Ni3Cu4 in I4/mmm / MACE-MPA-0 (machine-learned potential) / lowest optical phonon frequency at Γ (imaginary shown as negative) 78.00 cm-1